First-principles data

cubic BAs (#216), point defect Al_i, in the lowest form on its migration path by HSE06 (remark: not checked against measurements) => relaxation volume (charge +3, Fermi level at the valence band top) 16.5 Å³, relaxation volume (charge +3, Fermi level at the conduction band bottom) 13.3 Å³